Relaxed structures from a DFT study of these cases:
- solid Zr(C16H29Si)(C7H7) (C16H29Si has SMILES Cc1c(C(C)C)c(C(C)C)c(C)[c-]1[Si](C)(C)C, C7H7 has SMILES C1=CC=C[CH-]C=C1); molecular crystal
- gaseous Zr(C16H29Si)(C7H7) (C16H29Si has SMILES Cc1c(C(C)C)c(C(C)C)c(C)[c-]1[Si](C)(C)C, C7H7 has SMILES C1=CC=C[CH-]C=C1)

They can include metastable forms, forms that only their symmetry keeps from distorting, and reference structures, such as a clean host or a free molecule. Many lattices were held, and may come from another functional.

The crystal (Zr(C16H29Si)(C7H7)), relaxed in rev-vdW-DF2 with the lattice free:
{"group": "Cmce", "cell": {"a": 14.412, "b": 13.836, "c": 21.368}, "sites": [["C", "8f", 0, 0.1685, 0.2672], ["C", "8f", 0, 0.1799, 0.5402], ["C", "8f", 0, 0.2037, 0.918], ["C", "16g", 0.0496, 0.1288, 0.701], ["C", "16g", 0.0501, 0.052, 0.8842], ["C", "16g", 0.0806, 0.1447, 0.9057], ["C", "16g", 0.0895, 0.2089, 0.2541], ["C", "16g", 0.1055, 0.0991, 0.4278], ["C", "16g", 0.109, 0.0358, 0.1304], ["C", "16g", 0.1115, 0.2014, 0.7241], ["C", "16g", 0.1394, 0.086, 0.0696], ["C", "16g", 0.1798, 0.1743, 0.9186], ["C", "16g", 0.1921, 0.017, 0.1737], ["H", "8f", 0, 0.1013, 0.2941], ["H", "8f", 0, 0.1077, 0.562], ["H", "16g", 0.0616, 0.2184, 0.5579], ["H", "16g", 0.0645, 0.0876, 0.1558], ["H", "16g", 0.0798, 0.0995, 0.0385], ["H", "16g", 0.0825, 0.0626, 0.6841], ["H", "16g", 0.0932, 0.0215, 0.4367], ["H", "16g", 0.1215, 0.1076, 0.3777], ["H", "16g", 0.1487, 0.1686, 0.2727], ["H", "16g", 0.1678, 0.1198, 0.4542], ["H", "16g", 0.1695, 0.0151, 0.7817], ["H", "16g", 0.1727, 0.1559, 0.0803], ["H", "16g", 0.1828, 0.2218, 0.9599], ["H", "16g", 0.1852, 0.1824, 0.7229], ["H", "16g", 0.1897, 0.0416, 0.0436], ["H", "16g", 0.2129, 0.2134, 0.8796], ["H", "16g", 0.2232, 0.111, 0.9291], ["H", "16g", 0.2269, 0.0862, 0.1843], ["H", "16g", 0.2442, 0.0312, 0.8474], ["Si", "8f", 0, 0.1705, 0.4523], ["Zr", "8f", 0, 0.1719, 0.8033]]}

A free molecule (23 C, 36 H, 1 Si and 1 Zr atoms), relaxed in rev-vdW-DF2:
61
pbc="F F F"
H -2.797 2.335 -0.045
H -3.435 2.935 -1.599
H -1.755 3.27 -1.137
H -1.023 2.073 -3.466
H -2.757 1.837 -3.787
H -1.647 0.44 -3.784
H -2.953 -1.758 1.21
H -3.665 -3.078 0.244
H -2.003 -3.214 0.851
H -1.239 -3.58 -1.732
H -2.959 -3.444 -2.168
H -1.754 -2.366 -2.923
H 0.109 2.926 -1.72
H 1.594 2.126 -2.254
H 1.458 2.734 -0.592
H -0.133 -3.386 0.215
H 1.393 -3.128 -0.643
H 1.251 -2.69 1.071
H -3.029 0.542 -1.72
H -3.096 -1.198 -1.186
H 3.524 -2.455 0.744
H 3.128 -1.264 2.008
H 4.714 -1.221 1.205
H 3.702 2.197 -0.683
H 3.251 1.949 1.023
H 4.812 1.354 0.416
H 4.825 -0.773 -1.919
H 3.359 -1.739 -2.22
H 3.424 -0.041 -2.74
H -3.054 -0.178 3.08
H -2.968 2.084 2.386
H -1.254 -1.645 3.589
H -1.059 3.455 2.026
H 1.077 -1.192 3.556
H 1.233 2.899 2.302
H 2.182 0.835 2.995
C -2.548 2.509 -1.103
C -1.875 1.399 -3.293
C -2.74 -2.511 0.436
C -2.039 -2.867 -1.985
C 0.901 2.24 -1.401
C 0.712 -2.697 0.113
C -2.143 1.195 -1.79
C -2.259 -1.839 -0.86
C 3.638 -1.403 1.043
C 3.749 1.488 0.156
C 3.724 -0.737 -1.941
C -2.06 0.272 3.072
C -2.008 1.639 2.653
C -0.979 -0.608 3.387
C -0.861 2.467 2.445
C 0.427 -0.335 3.366
C 0.521 2.131 2.61
C 1.092 0.886 3.026
C -0.994 0.444 -1.142
C -1.047 -0.936 -0.719
C 0.353 0.9 -0.983
C 0.268 -1.318 -0.304
C 1.147 -0.181 -0.448
Si 3.022 -0.2 -0.274
Zr -0.455 0.426 1.332

A free molecule (23 C, 36 H, 1 Si and 1 Zr atoms), relaxed in rev-vdW-DF2:
61
pbc="F F F"
H 2.764 -1.586 3.53
H 1.771 -2.638 2.506
H 1.066 -1.156 3.2
H 3.347 -2.433 0.43
H 4.456 -1.647 1.583
H 4.046 -0.845 0.042
H 1.363 3.189 1.252
H 2.697 3.956 0.348
H 1.134 3.665 -0.444
H 2.56 2.327 -2.301
H 4.033 2.635 -1.353
H 3.564 0.963 -1.764
H 1.095 -3.32 0.403
H -0.531 -3.273 -0.287
H -0.287 -2.879 1.422
H -1.2 1.818 -2.307
H 0.317 2.671 -1.992
H 0.261 1.395 -3.22
H 2.805 0.187 1.94
H 3.091 1.555 0.62
H -2.646 -3.053 -0.404
H -3.638 -2.923 -1.873
H -3.682 -1.633 -0.651
H -0.027 -2.152 -3.862
H -0.258 -3.451 -2.673
H -1.489 -3.17 -3.929
H -1.944 0.266 -3.971
H -3.367 -0.78 -3.781
H -3.105 0.562 -2.649
H -0.321 0.693 4.179
H -1.76 -1.095 3.553
H -0.115 2.839 3.194
H -3.338 -1.17 1.783
H -1.276 3.729 1.321
H -3.879 0.525 0.203
H -2.953 2.699 -0.009
C 1.977 -1.588 2.759
C 3.646 -1.464 0.86
C 1.857 3.246 0.271
C 3.177 1.952 -1.472
C 0.143 -2.766 0.415
C -0.113 1.689 -2.223
C 2.447 -0.779 1.541
C 2.374 1.864 -0.16
C -3.02 -2.35 -1.161
C -0.781 -2.67 -3.247
C -2.593 -0.221 -3.229
C -1.033 0.914 3.382
C -1.903 -0.158 3.009
C -0.907 2.21 2.785
C -2.857 -0.204 1.943
C -1.613 2.749 1.664
C -3.178 0.815 0.988
C -2.623 2.129 0.862
C 1.38 -0.461 0.511
C 1.329 0.766 -0.245
C 0.36 -1.328 0.009
C 0.256 0.66 -1.186
C -0.362 -0.638 -1.035
Si -1.674 -1.442 -2.126
Zr -0.844 0.607 1.047

A free molecule (23 C, 36 H, 1 Si and 1 Zr atoms), relaxed in rev-vdW-DF2:
61
pbc="F F F"
H 0.941 3.379 1.141
H 0.135 4.036 2.59
H -0.824 3.568 1.171
H -2.188 1.962 2.916
H -1.081 2.509 4.197
H -1.245 0.769 3.837
H 3.554 0.221 0.962
H 4.127 -0.787 2.317
H 3.408 -1.546 0.881
H 1.673 -2.704 2.652
H 2.49 -1.806 3.952
H 0.733 -1.621 3.702
H -2.321 2.332 0.688
H -3.308 0.862 0.682
H -2.644 1.495 -0.837
H 1.887 -2.753 0.399
H 0.259 -3.449 0.438
H 0.921 -2.813 -1.081
H 0.871 1.731 2.947
H 2.025 0.336 2.867
H -0.939 -3.832 -1.914
H -0.615 -2.513 -3.066
H -2.172 -3.37 -3.104
H -4.041 -0.084 -1.701
H -2.75 0.068 -2.92
H -3.886 -1.298 -2.986
H -4.021 -3.296 -0.556
H -2.648 -3.379 0.578
H -3.78 -2.011 0.655
H 3.991 0.601 -1.377
H 3.295 2.766 -0.689
H 2.837 -0.965 -2.736
H 1.265 3.894 -1.19
H 0.704 -0.746 -3.76
H -0.563 3.144 -2.503
H -0.808 1.081 -3.656
C 0.049 3.294 1.78
C -1.212 1.774 3.387
C 3.338 -0.68 1.555
C 1.699 -1.744 3.188
C -2.422 1.342 0.228
C 0.872 -2.639 0.002
C -0.059 1.88 2.372
C 1.964 -0.565 2.233
C -1.389 -2.975 -2.435
C -3.314 -0.648 -2.303
C -3.259 -2.695 -0.034
C 3.052 0.954 -1.806
C 2.632 2.257 -1.392
C 2.359 0.011 -2.63
C 1.41 2.937 -1.693
C 1.073 0.141 -3.242
C 0.309 2.487 -2.489
C 0.16 1.244 -3.179
C -0.133 0.751 1.36
C 0.787 -0.36 1.297
C -1.193 0.496 0.433
C 0.285 -1.29 0.332
C -0.945 -0.769 -0.219
Si -2.185 -1.737 -1.255
Zr 0.841 0.752 -0.989
